First-principles data

Within DFT (r2SCAN), CoNi2Si6 [P-3m1] is found to have a magnetic moment per atom of 0.00 μ_B/atom.

Within r2SCAN+U+rVV10, LiMoF<sub>4</sub> [P2<sub>1</sub>/c] is found to have a magnetic moment per atom of 0.00 μ_B/atom.

PF<sub>3</sub> [P6<sub>3</sub>mc] was studied in rev-vdW-DF2, where its magnetic moment per atom equals 0.00 μ_B/atom.

TlS [Fm-3m] was studied in DFT (r2SCAN), where its magnetic moment per atom equals 0.00 μ_B/atom.

Within DFT (r2SCAN), LiB [R-3m] is found to have a magnetic moment per atom of 0.00 μ_B/atom.

Within DFT (r2SCAN), ordered In<sub>0.5</sub>Ga<sub>1.5</sub>O<sub>3</sub> [Cm] is found to have a magnetic moment per atom of 0.00 μ_B/atom.

Within DFT (r2SCAN), Ga<sub>2</sub>Al<sub>4</sub>S<sub>9</sub> [Cc] is found to have a magnetic moment per atom of 0.00 μ_B/atom.

Within optB86b-vdW, Pt<sub>2</sub>IrSe<sub>4</sub> [R-3m] is found to have a magnetic moment per atom of 0.00 μ_B/atom.